Crystal; System; Method; ²³Na quadrupolar coupling constant C_Q [MHz]; Spin density integrated over the atom's Voronoi cell [electrons]
beta-Ga2O3; Na_Ga center, charge -1, spin 1/2, on the Ga site with 6 O at a mean 2.00 Å, about C1 symmetry, nucleus: Na with 6 O at 2.11 to 2.28 Å, part of the defect, 2.28 Å from the atom with the most spin; r2SCAN on HSE06 geometries; 3.65; 0.002